crystal	symmetry	case	functional	result
Mg3Y3Zn2Al	P-62m	(10-10) surface, 13.1 Å film	r2SCAN	density of states within about 0.2 eV of the Fermi energy 0.798 states/eV per atom
Ca3Ga4Al2	#12	(0 1 0)-oriented surface, film 6.6 angstroms in thickness	r2SCAN+SOC	density of states within about 0.2 eV of the Fermi energy 0.486 states/eV per atom
InSnBi	#216	(1 1 0)-oriented surface, film 12.9 angstroms in thickness	r2SCAN	density of states within about 0.2 eV of the Fermi energy 0.421 states/eV per atom
Ca2LaY	#99	-	r2SCAN	density of states within about 0.2 eV of the Fermi energy 1.393 states/eV per atom; average Fermi velocity 1.752 10⁵ m/s
PtPd3Ag2	-	(001) film, about 8 Å thick (on the ordered crystal's own axes), with Au for the outermost Ag	r2SCAN	density of states within about 0.2 eV of the Fermi energy 1.136 states/eV per atom
ScNiSn	#189	-	HSE06	density of states within about 0.2 eV of the Fermi energy 0.264 states/eV per atom
V5Co	#65	(0 1 0)-oriented surface, film 18.3 angstroms in thickness	HISS	density of states within about 0.2 eV of the Fermi energy 0.597 states/eV per atom
Pd5Ni4	#71	(0 1 0)-oriented surface, film 8.0 angstroms in thickness	PBEsol	density of states within about 0.2 eV of the Fermi energy 1.744 states/eV per atom; near-E_F spin polarization -73.48 %; highest spin magnetic moment among all atomic sites 0.949 Bohr magnetons